Computed values

* Rh2As (Pnma), interstitial Rh: r²SCAN binding energy of one added Rh atom -2.62 eV, volume that one added Rh atom takes up 32.5 Å³, change of the cell's net moment with one Rh atom added 0.00 μB